Computed values

(101) twin boundary of MnP-structure NiSi doped with N on an interstitial site, 1 solute atom per 1.01 nm²; PBEsol (remark: not checked against measurements; the fracture surfaces are metastable); Rice-Wang change in work of separation per solute atom, solute at its most stable site on either fracture surface (negative if embrittling): -0.82 eV
Ga at the (10-11)[1-210] symmetric tilt grain boundary in hcp Ru, one solute atom per 0.66 nm²; PBEsol (remark: only its sign in r2SCAN was checked against measurements); Rice-Wang change in work of separation per solute atom, solute at its most stable site on either fracture surface (negative if embrittling): -1.11 eV
Ru at the coincidence interface of Mo(110) with N-terminated WC-type TaN(0001), one solute atom per 1.05 nm², matched at 15:14 surface cells, rotated by 0.4°, TaN strained by 1.4% and -0.7%; r2SCAN (remark: this method missed its lab check; an idealized interface, with no sites tried inside the TaN; the fracture surfaces are metastable); Δ(2γ_int) per solute atom in the Rice-Wang model, solute on the Mo fracture surface (negative = embrittling): -0.37 eV; change in ideal work of separation per area, solute remaining on the Mo surface: -0.06 J/m²
Cr impurity at the Sigma 3 (111) symmetric tilt boundary about [1$\bar{1}$0] in bcc Mo, 1 solute atom per 0.69 nm²; r2SCAN (remark: only its sign was checked against measurements); Rice-Wang change in work of separation per solute atom, solute at its most stable site on either fracture surface (negative if embrittling): 0.12 eV; change in work of separation per area, solute in the most favourable surface site on either side of the fracture: 0.03 J/m²